Calculated properties

Formula	Symmetry	Case	Theory	Principal ¹⁷O hyperfine value (smallest in size) [MHz]	Principal ¹⁷O hyperfine value (middle in size) [MHz]	Principal ¹⁷O hyperfine value (largest in size) [MHz]	Core-polarization part of the isotropic ¹⁷O hyperfine coupling [MHz]
monoclinic hafnia	P2_1/c	point defect Ag_Hf, charge 0, spin 1/2, about C1 symmetry, nucleus: O with 3 Hf at 2.06 to 2.16 Å and 1 O at 2.36 Å, 2.36 Å from the atom with the most spin	HSE	-4.58	-5.30	-95.5	25.5